Task: estimate the DFT-r2SCAN result for the recoil ejection of Zn from the surface of uncovered amorphous InGaZnO4 surface (Zn atom 1.55 Å below the topmost atom, with 3 Zn-O bonds to the surface, recoil along the outward surface normal, 1.16 nm² cell, 0 K) (remark: a learned potential made the glass).
Answer: mean length of its Zn-O bonds to the surface before the kick 1.92 Å, atoms-in-molecules (AIM) charge on the kicked Zn before the impulse 1.25 e and average net atomic charge (Bader) per O atom bonded to it before the recoil is applied -1.24 e